Simulation summary

Crystal; Space group; System; Functional; Substitution energy [eV]
HfZrTa₂Te₈; #164; S-for-Te substitution (site 1 of 4), 1 in 24; r²SCAN+D3(BJ)-ATM; -0.98